Computed values

crystal	symmetry	case	functional	Sb quadrupole coupling constant [mm/s]	V$_{zz}$(Sb) [×10²¹ V/m²]	quadrupole asymmetry parameter for antimony
orthorhombic Ba$_2$FeSbSe$_5$	Pnma	Sb-121 Moessbauer spectrometry	r2SCAN+rVV10	7.69	-17.5	0.30